According to HSE06 on r²SCAN geometries, an O atom (bonded to 1 In, 1 Ga and 2 Zn; to 1 In and 3 Zn without the defect; 3.56 Å from the defect) at interstitial H (charge -1; as a hydroxyl; nearest metals Zn at 2.4 Å, Zn at 2.6 Å, In at 2.8 Å, Zn at 3.2 Å and In at 3.3 Å) in amorphous InGaZnO4 of low density (5.53 g/cm³) (remark: such values missed their lab check; a learned potential made the glass; metals trap two of the electrons, and in HSE06 such forms are almost never as stable as charge +1; the sign means little, as η is near 1) has a quadrupole coupling C_Q of ¹⁷O of -3.50 MHz.